{"compound": "Sn2CuIn", "space_group": "P4/mmm", "method": "PBEsol", "formation energy from the elements [eV atom⁻¹]": 0.2}
{"compound": "Cd3PbSe4", "space_group": "R3m", "method": "SevenNet-0 (machine-learned potential)", "formation energy from the elements [eV atom⁻¹]": -0.6}